Computed values

- trigonal Nb₂MoCN₂ (space group P3m1, No. 156): PET-MAD-S 1.6 (machine-learned potential) bulk modulus 271 GPa
- B3P2N (space group Imm2): GFN1-xTB (tight binding) bulk modulus 208 GPa
- rhombohedral Hf₂VB₆ (space group R3̄m, No. 166): PET-OMAD-S (machine-learned potential) bulk modulus 240 GPa
- cubic RuPd₃ (space group Pm3̄m, No. 221): PET-OMAD-S (machine-learned potential) bulk modulus 224 GPa